{"compound": "4H-SiC", "space_group": "P63mc", "system": "Ga dopant on a Si site, 4H phase, 1×10²⁰ cm⁻³ defects on Si h sites, charge state -1, without free-carrier scattering, orientationally averaged", "method": "r2SCAN + T-matrix and Boltzmann transport", "remark": "this method missed its lab check on dopants that give free carriers; the defect's scattering is probably a little low", "reduction of the lattice thermal conductivity at 300 K [%]": 50, "added thermal resistivity at 300 K [m K/kW]": 2.3}